Simulation summary

We ran MACE-MPA-0+D3(BJ) (machine-learned potential) on trigonal CsTiO$_6$I [P312] and found that its single-crystal elastic constant C44 is 8.07 GPa, its Poisson's ratio (Voigt–Reuss–Hill average) is 0.335, its longitudinal wave velocity of the polycrystalline aggregate is 4.153 km/s, its transverse elastic wave velocity in the polycrystal is 2.068 km/s and its θ$_D$ from the mean sound velocity is 264.4 K. We ran DFT-r2SCAN on CaPbTe2 [R-3m] and found that its electron effective mass is 0.23 m_e. We ran BEEF-vdW on ScAlNAs [R3m] and found that its E$_{form}$ is -0.75 eV atom⁻¹. When monoclinic CdSbCl [P2$_1$/m] is calculated with SCAN+rVV10 (remark: doubtful: this method may have relaxed the cell to another structure than the given one), the cell volume per atom is 28.8 Å^3/atom. We ran DFT-HSE06 on monoclinic Ti$_3$S$_5$Se [Cm] (in the Ge$_3$S$_5$Se lattice) and found that its computed smallest valence-to-conduction band gap at the same k-point is 0.624 eV. We ran DFT (LDA) on HfZr2CN2 [Imm2] (remark: doubtful: it includes the strain energy of another functional's geometry) and found that its E$_{form}$ is -1.98 eV atom⁻¹. We ran SevenNet-0+D3(BJ) (machine-learned potential) on Hg5Se3Te2 [Imm2] (remark: without LO-TO splitting) and found that its highest phonon wavenumber at q = 0 (without LO–TO splitting) is 162 cm-1. When tetragonal Ag$_2$Cu$_3$Zn [P4/mmm] is calculated with DFT-PBEsol, the DOS near E$_F$ (about ±0.2 eV) is 0.293 states/eV per atom. We ran r2SCAN+D3(BJ) on InGaSSe [P63mc] (+0.75% shear strain between [1-100] and [0001]) and found that its energy relative to the unstrained structure is 0.039 meV atom⁻¹ and its shear stress τ is 0.064 GPa. We ran DFT-HSE06 on tetragonal VNi$_2$Si$_2$ [I4/mmm] and found that its net spin moment is 0.22 μB/atom. When La4Sc [I4/m] is calculated with DFT-PBEsol, the E$_{form}$ is 0.03 eV atom⁻¹. When Ti2MoWGe4Si4 [C222] is calculated with DFT-PBEsol, the cell volume per atom is 14.3 Å^3/atom. We ran DFT-r2SCAN on monoclinic Rb$_2$NaRhI$_5$Br [Cm] (remark: doubtful) and found that its electron effective mass is 0.92 m_e. When FePt2Cu [P4/mmm] is calculated with DFT-HSE06 (remark: without LO-TO splitting), the highest phonon wavenumber at q = 0 (without LO–TO splitting) is 252 cm-1. We ran DFT-HSE06 on orthorhombic Ti$_3$B$_4$ [Immm] and found that its DOS near E$_F$ (about ±0.2 eV) is 0.224 states/eV per atom. When tetragonal Mg$_5$PdIn [P4/mmm] is calculated with DFT-r2SCAN, the DOS near E$_F$ (about ±0.2 eV) is 0.317 states/eV per atom.